Computed values

Au8CuAgIn2 (Pmma), 2 + 2 superlattice | hybrid DFT (HSE06) | calculated E_gap 0.00 eV
CaLaCu2Si2Ge2 (Amm2), 1 + 1 superlattice | r2SCAN+D3(BJ) | calculated E_gap 0.00 eV
CoFe6MnNi2Pd2 (Pm), superlattice with a 1 + 1 repeat | hybrid DFT (HSE06) | calculated E_gap 0.00 eV
LuScSe2 (P-3m1), 4 + 4 superlattice | DFT-PBEsol | calculated E_gap 0.00 eV
CNbZr (P-3m1), superlattice with a 2 + 2 repeat | DFT (LDA) | calculated E_gap 0.00 eV
Ca2CuLiO4 (P4/mmm) | SCAN | calculated E_gap 0.69 eV
hexagonal Gd2O3 (P-3m1) | hybrid DFT (HSE06) (remark: doubtful: the k-points may have missed a band edge, or a crossing of bands) | calculated E_gap 5.58 eV; vs measured: Gd2O3 (Ia-3): band gap 5.3 eV (approximate)
Fe2Li2NbSn2Ta (Pmn2_1), superlattice with a 2 + 2 repeat | DFT-PBEsol | calculated E_gap 0.76 eV